Simulation summary

compound  symmetry  case  functional  remark  surface formation energy [J/m²]
hexagonal HfV2B6(10-10) surface  P6/mmm  13.7 Å thick  mBEEF  doubtful: it includes the strain energy of another functional's geometry  3.5
monoclinic Nb2TiC3(010) surface  C2/m  14.0 Å thick  DFT-r2SCAN  -  3.4
orthorhombic NbPtSi(110) surface  Pnma  9.8 Å thick  optB88-vdW  doubtful: it includes the strain energy of another functional's geometry  2.4
monoclinic NbW4(100) surface  C2/m  6.5 Å thick  DFT-r2SCAN  -  3.9
tetragonal V4N3(100) surface  I4/mmm  10.1 Å thick  vdW-DF3-opt1  doubtful: it includes the strain energy of another functional's geometry  1.7
orthorhombic Hf3RhCo2(100) surface  Cmmm  4.5 Å thick  optPBE-vdW  doubtful: it includes the strain energy of another functional's geometry  1.6
CaAuInGa  C2/m  (110) surface, 8.2 Å film  PET-OMAD-S (machine-learned potential)  -  0.9
tetragonal Rh4PtGa5(110) surface  P4/mmm  8.3 Å thick  DFT-HSE06  doubtful: it includes the strain energy of another functional's geometry  1.4